DFT results

Q: What does DFT (PBE) give for MnO4Rh2 (Fd-3m, No. 227) (+4.5% shear strain between [001] and [110])?
A: The mean NN distance is 2.050 Å, the smallest first-neighbour distance of oxygen is 2.037 Å and the longest O–neighbour distance in the first coordination sphere is 2.077 Å.

Task: estimate the DFT (PBE) result for CPrSbV2 (Cmcm, No. 63).
Answer: length of lattice vector a 3.985 Å, cell parameter along the b axis 11.65 Å and c lattice constant 7.820 Å

Q: What does MACE-MPA-0 (machine-learned potential) give for Si7Sn (P-43m, No. 215) (+0.5% biaxial strain in the (001) plane) (remark: without LO-TO splitting)?
A: The ω_max(Γ) is 417 cm-1.

Q: What does SevenNet-l3i5 (machine-learned potential) give for Li2MnN2 (P-3m1)?
A: The atomic volume is 9 Å³ per atom.